Crystal & Space group & Case & Theory & Result \\
\hline
Ca$_4$O$_{19}$P$_6$ & P$\bar{1}$ & C on the O site, on the 2i (0.39, 0.73, 0.72) site & DD-RSH-CAM & charge-state transition level (+1/+2) referenced to the VBM 4.08 eV; charge-state transition level (+1/+2) under the CBM 6.05 eV; charge-state transition level (0/+1) referenced to the VBM 4.50 eV; charge-state transition level (0/+1) under the CBM 5.63 eV; charge-state transition level (-1/0) referenced to the VBM 4.92 eV; charge-state transition level (-1/0) under the CBM 5.21 eV \\
chalcopyrite CuBSe2 & I-42d & N on Se's site & r²SCAN with HSE06 band edges & charge-state transition level (-1/0) referenced to the VBM 0.07 eV; charge-state transition level (-1/0) under the CBM 2.33 eV \\
cubic diamond (C) & - & complex of a substitutional S impurity and a substitutional O impurity & r2SCAN & charge-state transition level (+1/+2) referenced to the VBM 0.69 eV \\
AgAl$_3$As$_2$Te$_2$ & P$\bar{4}$m2 & Sr on the Ag site & HSE06 & charge-state transition level (0/+1) referenced to the VBM 1.48 eV; charge-state transition level (0/+1) under the CBM 0.06 eV \\